DFT results

At the r2SCAN+U level, the bismuth magnesium nickel oxide Bi2MgNiO6 (P2_1/c) shows an oxygen 2p occupation number per atom of 5.1 and a centre of gravity of the occupied O 2p states with respect to the Fermi energy of -3.26 eV.
According to DFT (r2SCAN), the Sc-Ru-Cu-Ga compound Sc4RuCu2Ga (R-3m) (remark: metallic, and in good metals electrons carry most of the heat) has a B/G ratio of 2.09, a longitudinal speed of sound of 5.46 km s⁻¹, a transverse wave speed cT of 2.95 km s⁻¹, an average speed of sound of 3.29 km s⁻¹, a T_Debye of 380 K and a lower limit of lattice thermal conductivity of 0.95 W/m-K.
According to r2SCAN+rVV10 shifted to the HSE06 gap, dithallium tritelluride (Cc) has a calculated blueshift of the absorption onset from the bandgap of 0.48 eV, a direct absorption onset at α = 10 μm⁻¹ of 1.32 eV, a direct absorption coefficient at 589 nm of 49 per μm and an ideal PCE at 0.5 μm absorber thickness (direct transitions only) of 16.1 %.
According to DFT (r2SCAN), the titanium tantalum carbide TiTa2C2 (C2/c) has a density of states at the Fermi level of 0.55 per eV per atom.